At the DFT (PBEsol) level, Ag2ZnO4 (space group I41/amd) shows a density of 6.288 g/cm³, a mean distance to the nearest neighbour of 1.969 Å, a lattice constant a of 5.789 Å and a mean distance from the Ag site to its 4 nearest neighbours of 2.000 Å.